Computed values

Crystal, Space group, Case, Method, Remark, ⁴⁷Ti quadrupolar coupling constant [MHz]
rutile O₂Ti, -, "substitutional Tc impurity at the Ti site, charge -2, spin 3/2, about Cs symmetry, nucleus: Ti with 6 O at 2.00 to 2.03 Å, 3.58 Å from the atom with the most spin", DD-PBE0 on HSE06 geometries, not checked against measurements; this charge is never the stable one, 25.7
rocksalt MgO, -, "defect pair of a substitutional F impurity at the O site and a substitutional Ti impurity at the Mg site, charge 0, spin 3/2, about Cs symmetry, nucleus: Ti with 5 O at 2.22 to 2.23 Å and 1 F at 2.28 Å, part of the defect and with the most spin", DD-PBE0 on HSE06 geometries, not checked against measurements, 32.3
4H-CSi, -, "defect pair of a substitutional Ti impurity at the Si site and a native C interstitial, 4H polytype, charge +1, spin 1/2, on the quasi-cubic site of Si, about Cs symmetry, nucleus: Ti with 6 C at 1.98 to 2.59 Å, part of the defect, 2.31 Å from the atom with the most spin", DD-PBE0 on HSE06 geometries, not checked against measurements; this charge is never the stable one, 55.4
monoclinic ZrO2, P21/c, "Ti on Zr's site next to interstitial O, charge +1, spin 1/2, about C1 symmetry, nucleus: Ti with 7 O at 1.87 to 2.35 Å, part of the defect, 2.98 Å from the atom with the most spin", DD-PBE0 on HSE06 geometries, not checked against measurements, 16.3